DFT results

Crystal & Space group & System & Method & Remark & Result \\
\hline
MgO & Fm-3m & H–H defect pair (H(i)–H(i)), charge -1, spin 1/2, about D2h symmetry & DD-PBE0 on HSE06 geometries & this charge is never the stable one & total hydrogen spin population 0.67 electrons; total magnesium spin population 0.07 electrons; total oxygen spin population 0.26 electrons \\
diamond cubic Si & Fd-3m & Zn on Si's site next to interstitial H, charge 0, spin 1/2, about C1 symmetry & HSE06 hybrid DFT & probably depends on the cell's size & total hydrogen spin population 0.01 electrons; total silicon spin population 0.88 electrons; total zinc spin population 0.11 electrons \\
sinoite (Si2N2O) & - & vacancy–H defect pair (V(Si)–H(i)), charge state -2, total spin 1/2, approximate point group C1 & PBEsol on HSE06 geometries & - & total hydrogen spin population 0.00 electrons; total nitrogen spin population 0.93 electrons; total oxygen spin population 0.03 electrons; total silicon spin population 0.04 electrons \\
rutile (TiO2) & - & H interstitial defect (H(i)), charge state 0, total spin 1/2, approximate point group C1 & HSE06 hybrid DFT & - & total hydrogen spin population 0.00 electrons; total oxygen spin population 0.05 electrons; total titanium spin population 0.95 electrons \\
α-quartz SiO2 & - & Mg–H defect pair (Mg(Si)–H(i)), charge state 0, total spin 1/2, approximate point group C1 & DD-PBE0 on HSE06 geometries & - & total hydrogen spin population 0.00 electrons; total magnesium spin population -0.01 electrons; total oxygen spin population 1.02 electrons; total silicon spin population 0.00 electrons \\
ferroelectric orthorhombic HfO2 & - & H–O defect pair (H(i)–O(i)), charge state 0, total spin 1/2, approximate point group C1 & r²SCAN on HSE06 geometries & this charge is never the stable one; the electron may be partly the host's own & total hydrogen spin population 0.00 electrons; total hafnium spin population -0.02 electrons; total oxygen spin population 1.02 electrons \\
cubic In2O3 & - & vacancy–H defect pair (V(In)–H(i)), charge state -1, total spin 1/2, In site with CN = 6 (avg. In–O 2.19 Å), point group ≈ C1 & PBEsol on HSE06 geometries & this charge is never the stable one & total hydrogen spin population 0.00 electrons; total indium spin population -0.02 electrons; total oxygen spin population 1.02 electrons \\
β-Si3N4 & - & H–O defect pair (H(i)–O(i)), charge state 0, total spin 1/2, approximate point group C1 & r²SCAN on HSE06 geometries & this charge is never the stable one & total hydrogen spin population 0.02 electrons; total nitrogen spin population 0.43 electrons; total oxygen spin population 0.56 electrons; total silicon spin population -0.01 electrons \\
ordered Hf0.5Zr0.5O2 & Pc & H–O defect pair (H(i)–O(i)), polar orthorhombic, layer-by-layer Hf/Zr ordering on (001), defect charge 0, total spin 1/2, defect point group ≈ C1 & HSE06 hybrid DFT & this charge is never the stable one & total hydrogen spin population 0.00 electrons; total hafnium spin population -0.02 electrons; total oxygen spin population 1.02 electrons; total zirconium spin population -0.01 electrons \\
m-ZrO2 & - & H–H defect pair (H(i)–H(i)), charge state -1, total spin 1/2, approximate point group C1 & PBEsol on HSE06 geometries & this charge is never the stable one & total hydrogen spin population 0.02 electrons; total oxygen spin population 0.30 electrons; total zirconium spin population 0.68 electrons \\